Calculations on P substituting for Al at the coincidence interface of NiAl(110) with bcc Ta(110) (lowest-energy site, 1 solute per 0.70 nm², 2:3 coincidence of surface cells, 0° rotation, Ta strained 0.1% and 0.1%) with DFT (r2SCAN) (remark: an idealized interface, with no sites tried inside the Ta) yield a smallest P-Ni spacing around the P solute of 2.29 Å, a smallest P-Ta spacing around the P solute of 2.61 Å, a smallest P-Al spacing around the P solute of 2.91 Å, a Bader charge of the P solute of -0.77 e and a Voronoi cell volume of the P solute of 11.8 Å^3.